DFT-r2SCAN run on Ta [No. 229], silicon substitutional finished: relaxation volume in a 216-site supercell = -5.1 Å3, nearest defect atom–Ta distance = 2.84 angstrom, net atomic charge of the Si defect atom from Bader analysis = -1.13 e
HSE06 at r2SCAN's lattice run on baddeleyite-type HfO2, strontium incorporated on the hafnium sublattice complexed with a hydrogen interstitial, charge -1, C1 symmetry finished: H–O bond length at the defect = 0.968 angstrom, d(H···O) from the defect H to the closest acceptor it faces = 1.933 angstrom
DFT-HSE06 run on monoclinic Ga2O3, aluminum incorporated on the gallium sublattice complexed with the oxygen self-interstitial, in its lowest form at each charge (remark: not checked against measurements) finished: thermodynamic transition level ε(0/-2) relative to the valence band maximum at a hydrostatic volumetric strain of -1.5% = 3.264 eV, thermodynamic transition level ε(0/-2) relative to the valence band maximum at a hydrostatic volumetric strain of +1.5% = 3.244 eV, Fermi level above E_V at which the stable charge state changes between 0 and -2, at -1% strain under uniaxial stress along [100] = 3.208 eV, Fermi level above E_V at which the stable charge state changes between 0 and -2, at +1% strain under uniaxial stress along [100] = 3.303 eV
r2SCAN + dilute-defect thermodynamics run on Al3Ta [No. 139], aluminum-site vacancy, site of multiplicity 2 and symmetry 4/mmm, D022 structure (remark: this method missed its lab check on diffusion in compounds) finished: E_f^eff (300 °C, stoichiometric) = 1.68 eV, effective formation energy at 300 °C with 0.2 at.% excess Al = 2.15 eV, effective formation energy at 300 °C with 0.2 at.% excess Ta = 1.33 eV